Simulation summary

We ran HSE06@PBE on the (001) surface of monoclinic zirconium dioxide (t_film = 5.2 Å) and found that its ionization energy is 8.33 eV.

When the (010) surface of Ge5Si in #44 (12.1-Å-thick slab passivated with hydrogen) is calculated with r²SCAN, the ionization energy is 4.48 eV.

We ran HSE06+D3(BJ) on the (110) surface of chalcopyrite CdSnAs2 in I-42d (8.7 Å film) and found that its ionization energy is 5.32 eV.

When SrF2 (Fm-3m) is measured, the ionisation energy is 10.96 eV (printed as work function, Fermi energy plus half the gap). We ran PBEsol on the (111) surface of cubic strontium fluoride in #225 (t_film = 9.9 Å) and found that its ionization energy is 7.74 eV.